DFT results

When Pt$_{4}$CuAgGa$_{2}$ [Cmmm] is calculated with LDA (remark: doubtful: it includes the strain energy of another functional's geometry), the excess enthalpy over a mechanical mixture of I4/mmm Pt$_{2}$CuGa and I4/mmm Pt$_{2}$AgGa is 11.07 meV atom⁻¹.